With r2SCAN, we obtain for C₃HfMoTi (space group R3̄m, #166) a calculated density of 9.10 g/cm3, a signed distance to the hull of all other phases (positive above) of 101 meV/atom, an E_coh of 7.27 eV per atom and a total density of states (TDOS) at EF of 0.20 per eV per atom.
Calculations on AsMnNi (space group P4/nmm, #129) with r2SCAN yield a calculated density of 7.48 g/cm3, a signed distance to the hull of all other phases (positive above) of 10 meV/atom, an E_coh of 3.99 eV per atom and a total density of states (TDOS) at EF of 0.51 per eV per atom.